Calculated properties

Pb3HgS2Te2 [P3m1]
functional: PBEsol
heat of formation: -0.2 eV atom⁻¹

ScBiS2 [P1]
functional: rev-vdW-DF2
heat of formation: -1.4 eV atom⁻¹

monoclinic Al3Ga4N5As2 [Cm, monoclinic]
functional: PET-MAD-S 1.6 (machine-learned potential)
heat of formation: -0.6 eV atom⁻¹

monoclinic Zn4Be2S2TeSe3 [C2, monoclinic]
functional: PET-MAD-S 1.6 (machine-learned potential)
heat of formation: -0.9 eV atom⁻¹

tetragonal Hf4Si2AsPTe4 [I-42m, tetragonal]
functional: LDA
remark: doubtful: it includes the strain energy of another functional's geometry
heat of formation: -0.8 eV atom⁻¹

CaCdSe2 [P4/mmm]
functional: MS2
remark: doubtful: it includes the strain energy of another functional's geometry
heat of formation: -1.3 eV atom⁻¹

orthorhombic Ga3AlCo4Y2 [Amm2, orthorhombic]
functional: HSE06
heat of formation: -0.2 eV atom⁻¹

Cu2ZnO4 [I41/amd]
functional: r2SCAN+D4
heat of formation: -0.9 eV atom⁻¹

tetragonal GaYN2 [P-4m2, tetragonal]
functional: PBEsol
heat of formation: -0.9 eV atom⁻¹

hexagonal Al3CoSc3SiGe [P-6, hexagonal]
functional: MACE-MPA-0 (machine-learned potential)
heat of formation: -0.7 eV atom⁻¹

cubic Ni2As [Fm-3m, cubic]
functional: PBEsol
heat of formation: -0.2 eV atom⁻¹

tetragonal Fe4Mo [I4/m, tetragonal]
functional: MACE-MPA-0 (machine-learned potential)
heat of formation: 0.1 eV atom⁻¹

hexagonal Al3AuCa3Si2 [P-62m, hexagonal]
functional: WC
remark: doubtful: it includes the strain energy of another functional's geometry
heat of formation: -0.6 eV atom⁻¹

MgZrPd2 [P4/mmm]
functional: PBEsol
heat of formation: -0.7 eV atom⁻¹

tetragonal HgPb4S3Se2 [I4mm, tetragonal]
functional: r2SCAN+SOC
remark: doubtful: it includes the strain energy of another functional's geometry
heat of formation: -0.5 eV atom⁻¹

tetragonal Ga3Mg [P4/mmm, tetragonal]
functional: LDA
heat of formation: -0.1 eV atom⁻¹

rhombohedral Ti2BiNaO6 [R3, rhombohedral]
functional: SevenNet-0 (machine-learned potential)
heat of formation: -2.5 eV atom⁻¹

SrAu2SiSSe3 [P1]
functional: HSE06
heat of formation: -0.8 eV atom⁻¹

rhombohedral Al2In3P2Sb3 [R3m, rhombohedral]
functional: optB86b-vdW
remark: doubtful: it includes the strain energy of another functional's geometry
heat of formation: -0.1 eV atom⁻¹

tetragonal Pd4TiMg3 [P4/mmm, tetragonal]
functional: r²SCAN
heat of formation: -0.7 eV atom⁻¹

orthorhombic Sc2O2S [Immm, orthorhombic]
functional: LDA
heat of formation: -3.4 eV atom⁻¹
observed: Sc2O2S (hexagonal, P63/mmc): formation enthalpy = -3.789 eV/atom (298 K)

cubic Ru3ZrC [Pm-3m, cubic]
functional: LAK
heat of formation: -0.4 eV atom⁻¹

RbCaSbCl6 [P312]
functional: r2SCAN+rVV10
heat of formation: -1.9 eV atom⁻¹

trigonal Zn4CdMg3Se8 [P3m1, trigonal]
functional: PBEsol+D3
remark: doubtful: it includes the strain energy of another functional's geometry
heat of formation: -0.8 eV atom⁻¹